DFT results

non-crystalline InGaZnO4, In atom (bonded to 6 O; 3.99 Å from the defect) at an O vacancy (charge 0; the missing O was bonded to 2 In and 2 Zn; nearest metals In at 1.4 Å, Zn at 1.8 Å, In at 2.4 Å, Zn at 2.8 Å and In at 3.8 Å) by LAK on r2SCAN geometries (remark: such values missed their lab check, which had only other elements; a learned potential made the glass) => ¹¹⁵In quadrupole coupling C_Q (eQV_zz/h) -174 MHz
amorphous 2:1:2 indium-gallium-zinc oxide, In atom (bonded to 5 O; to 4 O without the defect; 3.98 Å from the defect) at an O vacancy (charge +2; the missing O was bonded to 1 Ga and 3 Zn; nearest metals Ga at 1.8 Å, Zn at 2.0 Å, Zn at 2.2 Å, Zn at 2.7 Å and In at 3.6 Å) by DFT-r2SCAN (remark: such values missed their lab check, which had only other elements; a learned potential made the glass) => ¹¹⁵In quadrupole coupling C_Q (eQV_zz/h) -268 MHz, quadrupole asymmetry parameter η 0.35
non-crystalline In2O3, In atom (bonded to 6 O at 2.09 to 2.35 Å) (the lower in coupling of 2 such), undefected host, quenched structure no. 1 by HSE06 on r2SCAN geometries (remark: such values missed their lab check, which had only other elements; a learned potential made the glass) => ¹¹⁵In quadrupole coupling C_Q (eQV_zz/h) -172 MHz
amorphous InZnO_x (In/Zn = 5/1), In atom (bonded to 5 O; 2.92 Å from the defect) at interstitial H (charge +1; as a hydroxyl; nearest metals Zn at 2.6 Å, In at 2.7 Å, Zn at 2.8 Å, In at 2.9 Å and In at 3.2 Å) by HSE06 on r2SCAN geometries (remark: such values missed their lab check, which had only other elements; a learned potential made the glass) => ¹¹⁵In quadrupole coupling C_Q (eQV_zz/h) -144 MHz
amorphous 1:1:4 indium-gallium-zinc oxide, In atom (bonded to 5 O; 3.25 Å from the defect) at interstitial H (charge +1; as a hydroxyl; nearest metals Zn at 2.3 Å, Ga at 2.4 Å, Ga at 2.7 Å, Zn at 2.8 Å and Zn at 3.2 Å) by HSE06 on r2SCAN geometries (remark: such values missed their lab check, which had only other elements; a learned potential made the glass; includes a lasting rearrangement of the glass) => ¹¹⁵In quadrupole coupling C_Q (eQV_zz/h) 303 MHz
amorphous 2:1:1 indium-gallium-zinc oxide, In atom (bonded to 5 O and 1 H; to 6 O without the defect; 2.18 Å from the defect) at an O vacancy holding one H (charge +1; as H on metal; the missing O was bonded to 3 In and 1 Zn; nearest metals In at 1.9 Å, In at 2.2 Å, In at 2.3 Å, Ga at 3.5 Å and Zn at 3.5 Å) by DFT-r2SCAN (remark: such values missed their lab check, which had only other elements; a learned potential made the glass; includes a lasting rearrangement of the glass) => ¹¹⁵In quadrupole coupling C_Q (eQV_zz/h) 117 MHz, quadrupole asymmetry parameter η 0.51
amorphous In-Ga oxide (In:Ga = 3:1), In atom (bonded to 6 O; to 5 O without the defect; 2.59 Å from the defect) at interstitial H (charge -1; as a hydroxyl; nearest metals Ga at 2.5 Å, In at 2.6 Å, In at 2.9 Å, Ga at 3.0 Å and In at 3.1 Å) by HSE06 on r2SCAN geometries (remark: such values missed their lab check, which had only other elements; a learned potential made the glass; metals trap two of the electrons, and in HSE06 such forms are almost never as stable as charge +1; the sign means little, as η is near 1) => ¹¹⁵In quadrupole coupling C_Q (eQV_zz/h) 119 MHz
amorphous In-Ga-Zn oxide (In:Ga:Zn = 4:2:3), In atom (bonded to 6 O; 3.13 Å from the defect) at interstitial H (charge -1; as H on metal; nearest metals Zn at 1.6 Å, In at 2.1 Å, In at 2.9 Å, In at 3.0 Å and In at 3.1 Å) by LAK on r2SCAN geometries (remark: such values missed their lab check, which had only other elements; a learned potential made the glass; usually not the lowest form at this charge) => ¹¹⁵In quadrupole coupling C_Q (eQV_zz/h) 141 MHz